Simulation summary

## V_O carrying 2 extra H atoms near the amorphous SiO2/orthorhombic Hf0.5Zr0.5O2(100) interface, 5.9 Å into the orthorhombic Hf0.5Zr0.5O2 from interface 1
r²SCAN results
remark: one site in one model; a broken-symmetry spin state; not checked against measurements
binding energy of 2 H relative to free atoms (positive = bound), in charge state -2 before and after: 5.95 eV

## regular Ge-Ge bond with added 2 H near the interface of GeO2 on Ge(001), 1.1 Å into the Ge from interface 1
HISS results
remark: one site in one model; not checked against measurements
binding energy of 2 H relative to free atoms (positive = bound), in charge state 0 before and after: 4.16 eV
dissociation energy into 2 free H atoms, Fermi level at midgap of Ge: 4.16 eV
Eb(2 H), free-atom reference, positive if bound, EF at EC(Ge): 4.16 eV